Calculated properties

Sc2S2Te [Immm], ε_biax = +1.5% in the (100) plane by PBEsol → V/N 24.7 A^3/atom
Mg2CdZnS4 [R3m] by PBEsol → low-frequency dielectric constant 8.1
AuAgSn [F-43m] by LDA → minimum optical phonon frequency ω_min at the Γ point (imaginary modes negative) 116.3 cm^-1
CuCNSe [P63mc] by PBEsol → E_f 0.29 eV per atom